Crystal  Space group  Case  Theory  Remark  Result
Nb4N3  I4/mmm, tetragonal  one B atom captured by the N monovacancy, energetically most favorable N site, B adjacent to 6 Nb  DFT (r2SCAN)  not checked against measurements; includes the vacancy's move to another kind of site; a site further from the vacancy may bind it more  binding energy of interstitial B to the vacancy (positive if they attract, without zero-point energy) 0.01 eV; binding energy of interstitial B to the vacancy (positive if they attract, with zero-point energy) 0.01 eV
Mo2C  Pbcn  B trapped at a vacancy of C, B next to 6 Mo  RPBE on rescaled r²SCAN geometries  not checked against measurements  binding energy of interstitial B to the vacancy (positive if they attract, without zero-point energy) 1.68 eV; binding energy of interstitial B to the vacancy (positive if they attract, with zero-point energy from r2SCAN) 1.67 eV
WC  P-6m2, hexagonal  one B atom captured by the W monovacancy, B coordinated by 2 C  RPBE on rescaled r²SCAN geometries  not checked against measurements  binding energy of interstitial B to the vacancy (positive if they attract, without zero-point energy) 1.74 eV; binding energy of interstitial B to the vacancy (positive if they attract, with zero-point energy from r2SCAN) 1.76 eV
PtAl2  Fm-3m, cubic  one B atom captured by the Al monovacancy, B with 3 Pt and 3 Al neighbors  PBEsol on rescaled r²SCAN geometries  not checked against measurements; the lowest interstitial has a host atom off its site, which may take a high barrier to reach; in the undisturbed crystal it would dissolve less, bind to vacancies much more strongly and perhaps move faster  binding energy of interstitial B to the vacancy (positive if they attract, without zero-point energy) 1.00 eV; binding energy of interstitial B to the vacancy (positive if they attract, with zero-point energy from r2SCAN) 1.01 eV
AuAl2  Fm-3m, cubic  one B atom captured by the Au monovacancy, B coordinated by 8 Al  PBEsol on rescaled r²SCAN geometries  not checked against measurements; the lowest interstitial has a host atom off its site, which may take a high barrier to reach  binding energy of interstitial B to the vacancy (positive if they attract, without zero-point energy) 3.38 eV; binding energy of interstitial B to the vacancy (positive if they attract, with zero-point energy from r2SCAN) 3.38 eV
IrO2  P4_2/mnm, tetragonal  one B atom captured by the Ir monovacancy, B coordinated by 3 O  r²SCAN+rVV10 on rescaled r²SCAN geometries  not checked against measurements  binding energy of interstitial B to the vacancy (positive if they attract, without zero-point energy) 4.91 eV; binding energy of interstitial B to the vacancy (positive if they attract, with zero-point energy from r2SCAN) 4.91 eV